NbSi2 [P6_222], Ta impurity, chemical potentials bounded by the elemental phases or spontaneous vacancy formation, competing compounds not considered / DFT (r2SCAN) (remark: this method missed its lab check; this route is in doubt) / equilibrium activation energy Q for diffusion via Nb vacancies in the Nb-rich limit, measured from its lowest-energy site 9.01 eV / Si-rich equilibrium activation enthalpy of diffusion via V_Nb, with its most stable site as the zero of energy 7.41 eV